Calculated properties

r2SCAN+rVV10 run on MnTa4S10 (R3m, rhombohedral) finished: mean net atomic charge of Mn from Bader analysis = 1.22 e, mean net atomic charge of Ta from Bader analysis = 1.86 e, mean net atomic charge of S from Bader analysis = -0.87 e
r2SCAN+rVV10 run on CuInF6 (C2/m, monoclinic) finished: mean net atomic charge of Cu from Bader analysis = 1.78 e, mean net atomic charge of In from Bader analysis = 2.23 e, mean net atomic charge of F from Bader analysis = -0.67 e
r2SCAN+rVV10 run on Nb2PtSe6 (C2/m) finished: mean net atomic charge of Pt from Bader analysis = 0.19 e, mean net atomic charge of Nb from Bader analysis = 1.56 e, mean net atomic charge of Se from Bader analysis = -0.55 e
r2SCAN+U run on Ba2VF6 (P21/c, monoclinic) finished: mean net atomic charge of Ba from Bader analysis = 1.72 e, mean net atomic charge of V from Bader analysis = 1.58 e, mean net atomic charge of F from Bader analysis = -0.84 e
r2SCAN+rVV10 run on C14H18N4O12Zn (P-1) finished: mean net atomic charge of N from Bader analysis = -0.69 e, mean net atomic charge of H from Bader analysis = 0.35 e, mean net atomic charge of Zn from Bader analysis = 1.38 e, mean net atomic charge of C from Bader analysis = 0.71 e, mean net atomic charge of O from Bader analysis = -1.23 e
r2SCAN meta-GGA run on Y2HfN3 (P-3m1, trigonal) finished: mean net atomic charge of Y from Bader analysis = 1.86 e, mean net atomic charge of Hf from Bader analysis = 2.22 e, mean net atomic charge of N from Bader analysis = -1.98 e
r2SCAN meta-GGA run on Ba2Mg9In3 (C2/c) finished: mean net atomic charge of Ba from Bader analysis = 1.00 e, mean net atomic charge of Mg from Bader analysis = 0.90 e, mean net atomic charge of In from Bader analysis = -3.10 e
r2SCAN meta-GGA run on Nb3V3Sb2 (R32, rhombohedral) finished: mean net atomic charge of Nb from Bader analysis = 0.28 e, mean net atomic charge of V from Bader analysis = 0.52 e, mean net atomic charge of Sb from Bader analysis = -1.21 e